Computed values

bare monoclinic HfO2(-111), surface Hf atom (bonded to 6 O, and to Br of the adsorbate; 1.1 Å below the adsorbate-free surface's top heavy atom) beside intact adsorbed HBr, coverage 0.76 per nm²
functional: r²SCAN+rVV10
remark: at best metastable, as a reacted form is lower
minimum bond distance r_min(Hf–O): 2.03 angstrom
maximum bond distance r_max(Hf–O): 2.24 angstrom
Hf–Br(ads) bond length: 3.05 angstrom